Computed values

r2SCAN+rVV10 predicts that the reaction Y(MeCp)3 → Y(MeCp)2* + MeCp* (Y(MeCp)3 = tris(methylcyclopentadienyl)yttrium) on clean (100)-oriented TiN surface (1.16 nm² cell) (remark: crowded by its periodic images) has a Bader charge on the reacting Y atom in the transition state of 1.87 e.